According to DFT (r2SCAN), Pt2CuIn (I4/mmm) has a net magnetization of 0.00 μB per atom.
According to r²SCAN+rVV10, tetragonal K2MgCl4 (I4/mmm) has a net magnetization of 0.00 μB per atom.
At the optB86b-vdW level, orthorhombic TaNbSe2Br2 (Pmn21) shows a net magnetization of 0.00 μB per atom.
According to r²SCAN+rVV10, orthorhombic Cu2ZnSiSe4 (Pmm2) has a net magnetization of 0.00 μB per atom.
According to DFT (r2SCAN), hexagonal Sr(OH)Cl (P63mc) has a net magnetization of 0.00 μB per atom.
At the DFT (r2SCAN) level, orthorhombic Ba2In2O5 (Ima2) shows a net magnetization of 0.00 μB per atom.
According to r²SCAN+rVV10, La2C2I (C2/c) has a net magnetization of 0.00 μB per atom.
At the DFT (r2SCAN) level, rhombohedral AuSb6 (R-3) shows a net magnetization of 0.00 μB per atom.
According to r²SCAN+rVV10, HfPb (Fm-3m) has a net magnetization of 0.00 μB per atom.
According to vdW-DF3-opt2, tetragonal RbNa2 (P4/nmm) has a net magnetization of 0.00 μB per atom.
According to DFT (r2SCAN), tetragonal La3O4Cl (P4/mmm) has a net magnetization of 0.00 μB per atom.
According to hybrid DFT (HSE06), trigonal HgSb2O6 (P-31m) has a net magnetization of 0.00 μB per atom.
At the DFT (r2SCAN) level, orthorhombic ScCu2Zn2Ga (Cmmm) shows a net magnetization of 0.00 μB per atom.
At the DFT (r2SCAN) level, trigonal NaBiSb2Te2 (P3m1) shows a net magnetization of 0.00 μB per atom.
At the HSE06+D3 level, monoclinic LaHgI5 (Cm) shows a net magnetization of 0.00 μB per atom.
According to DFT (r2SCAN), hexagonal Sc3PO3 (P63/mmc) has a net magnetization of 0.00 μB per atom.